According to GGA-PBEsol, the (010) marcasite sodium superoxide surface (13.9 Å film) has a surface energy γ of 0.4 J/m². According to GGA-PBE, the (100) ordered In₀.₅Ga₀.₅P surface (Pmn2₁, No. 31) (8.0 Å film) (remark: doubtful: it includes the strain energy of another functional's geometry) has a surface energy γ of 0.5 J/m². At the PET-MAD-S 1.6 (machine-learned potential) level, the (100) surface of BaAg2As2 (I4/mmm) (6.7 Å film) shows a surface energy γ of 0.8 J/m². According to DFT-LDA, the (101̄0) wurtzite gallium arsenide surface (P6₃mc, No. 186) (7.0 Å film) (remark: doubtful: it includes the strain energy of another functional's geometry) has a surface energy γ of 0.7 J/m². As measured, GaAs (F-43m) has a surface energy of 0.73 J/m² (single crystal, (110) face, indentation bend fracture). According to GGA-PBE, the (100) surface of Hf2VC3 (C2/m) (6.8 Å film) has a surface energy γ of 1.5 J/m². At the GGA-PBE level, the (0001) alpha-zirconium surface (15.5 Å film) shows a surface energy γ of 1.6 J/m². Measurements on Zr (α (hcp), P63/mmc) find a mean surface energy of 1.9 J/m². At the GGA-PBEsol level, the (100) surface of ScIrSi3 (I4mm) (6.1 Å film) shows a surface energy γ of 1.3 J/m². According to GGA-PBEsol, the (110) L21 Co₂FeAl surface (4.0 Å film) has a surface energy γ of 2.5 J/m². At the GGA-PBE level, the (100) surface plane of MgSiO₃ (magnesium metasilicate) (C2/m, No. 12) (10.4 Å film) shows a surface energy γ of 0.9 J/m². According to PET-OMat-S (machine-learned potential), the (001) Ni₃In₂Bi₂ surface (C2/m, No. 12) (5.1 Å film) has a surface energy γ of 0.6 J/m². At the GGA-PBEsol level, the (010) ordered PbS₀.₅Se₀.₅ surface (C2/m, No. 12) (10.5 Å film) (remark: doubtful: it includes the strain energy of another functional's geometry) shows a surface energy γ of 0.6 J/m². According to GGA-PBEsol, the (100) CoNiSi₄ surface (C2/m, No. 12) (12.3 Å film) has a surface energy γ of 1.5 J/m².